{"compound": "Nb2C", "space_group": "Pnma", "system": "neutral Nb vacancy (site 1 of 2), 24-atom cell, C-rich", "method": "DFT (PBE)", "remark": "doubtful: it includes the strain energy of another functional's geometry", "energy of formation [eV]": 3.54}